Calculated properties

Compound & Symmetry & System & Method & Remark & Result \\
\hline
AgPN2 & I-42d, tetragonal & - & r²SCAN & - & density 6.28 g/cm³; signed distance to the hull of all other phases (positive above) 114 meV per atom; E_coh 4.13 eV per atom \\
Tb3Dy2S6 & C2/m & - & RPBE & - & RPBE adsorption energy of N 0.60 eV \\
CuZn3InS5 & P1, triclinic & - & an optimally tuned hybrid with spin-orbit coupling & - & calculated energy gap 2.56 eV \\
Ce2Ni4Ga3 & C2/m & - & r²SCAN & the magnetic order is undecided & magnetization M 0.00 μ_B/atom \\
Pb2OF2 & P42/nmc, tetragonal & - & HSE06 & - & formation enthalpy -1.87 eV per atom \\
Pd4Te3Br4 & P-1 & - & r²SCAN+rVV10 & - & bulk modulus B0 24 GPa \\
Pr5Bi4Te & I4/m, tetragonal & - & r²SCAN & - & modulus of rigidity 33 GPa; modulus of elasticity in tension 82 GPa \\
Cs2RuO4 & Pnma, orthorhombic & - & r²SCAN, with faces that a learned potential relaxed and DFT didn't & - & energy of formation of a 5 nm nanocrystal based on surface slabs optimised with an ML potential instead of DFT -1.450 eV per atom \\
YFe4Ge2 & Pnnm, orthorhombic & (1 3 0) face & r²SCAN & - & surface energy σ 1.70 J/m² \\
TaCo2B2 & C2/m, monoclinic & - & r²SCAN & - & density 10.65 g/cm³; signed distance to the hull of all other phases (positive above) 206 meV per atom; E_coh 6.26 eV per atom; total density of states (TDOS) at EF 0.54 per eV per atom \\
Ni12CuGe3 & P4/mmm, tetragonal & (1 1 4) face & r²SCAN & - & E_vac − EF 4.86 eV \\
Mn2VSbO6 & P1, triclinic & neutral Mn vacancy & r²SCAN+U & - & net moment change per monovacancy (ΔM_vac) -7 μ_B \\
Sm2W3Si4 & P21/c, monoclinic & (1 1 0) face & r²SCAN & - & surface energy σ 1.79 J/m² \\
CuIn5Se4S4 & F-43m & - & r²SCAN & - & density 5.36 g/cm³; signed distance to the hull of all other phases (positive above) 30 meV per atom; E_coh 3.36 eV per atom \\
14H-SiC & P3m1 & interstitial Li & the study of a defect (r²SCAN, against HSE06's band edges) & - & E_form (mid-gap Fermi level, growth conditions favoring the defect) 1.16 eV; interstitial E_f at EF = Eg/2 (elemental chemical potential) 0.99 eV \\
Ga4As3P & P-43m, cubic & - & r²SCAN+rVV10 & - & crystal elongation from the Wulff construction 1; flatness of the equilibrium crystal habit 1; Wulff area ratio A_{hkl}/A_total for the dominant form 96 %; mean specific surface energy of the Wulff polyhedron 0.91 J/m²; formation energy E_f of 5 nm NPs -0.291 eV per atom; Wulff crystal sphericity 0.914 \\
Cu2SnSeS2 & Cc, monoclinic & - & r²SCAN & - & density 5.13 g/cm³; signed distance to the hull of all other phases (positive above) 18 meV per atom; E_coh 3.65 eV per atom \\
BaCoO3 & C2/m, monoclinic & - & r²SCAN & - & formation enthalpy -2.00 eV per atom \\
Pb3Bi2S6 & C2/m & - & the study of doping limits (r²SCAN+rVV10, against HSE06's band edges) & - & n-type Fermi-level pinning position below the conduction band edge 0.02 eV; p-type Fermi-level pinning energy above the valence-band maximum 0.45 eV \\
CaRhSn2 & Cmcm & (170) surface & r²SCAN & - & surface energy σ 0.82 J/m² \\
Sc2SnN & P63/mmc, hexagonal & - & r²SCAN & - & E_form of the lowest-energy stoichiometric antisite pair 5.04 eV \\
La3CuSn2 & Pnma, orthorhombic & - & PBEsol & - & magnetization M 0.00 μ_B/atom \\
Ti3CuGa2 & Cmmm & - & r²SCAN & - & magnetization M 0.00 μ_B/atom \\
TiO(SO4) & Pna21, orthorhombic & - & r²SCAN & - & calculated energy gap 3.09 eV \\
BiInTe & Pnma, orthorhombic & - & r²SCAN & - & calculated energy gap 0.90 eV \\
Fe3Ni4Ga & I4/mmm, tetragonal & - & r²SCAN & - & modulus of rigidity 79 GPa; modulus of elasticity in tension 208 GPa \\
Be2SnGeAs4 & I-4, tetragonal & In substitutional on Sn & a hydrogen-like model (on r²SCAN's band mass) & a hydrogen-like estimate & acceptor ionization energy ΔEA from the valence band edge 0.03 eV; deepest defect energy level (above the VBM or below the CBM, whichever is closer) 0.03 eV \\
Ge3Se4 & P-1, triclinic & - & r²SCAN+rVV10 & - & density 4.98 g/cm³; signed distance to the hull of all other phases (positive above) 79 meV per atom; E_coh 3.46 eV per atom \\
γ-Ge3N4 & Fd-3m & (311) surface & r²SCAN & may be polar & surface energy σ 2.21 J/m² \\
alpha-Hf & - & (11-23) face & r²SCAN+rVV10 & - & surface energy σ 2.43 J/m² \\
Pt5ZnAl2 & Cmmm, orthorhombic & (3 1 1) face & RPBE & - & surface energy σ 1.52 J/m² \\
Sr2InAl3 & Cm, monoclinic & - & r²SCAN & - & magnetization M 0.00 μ_B/atom \\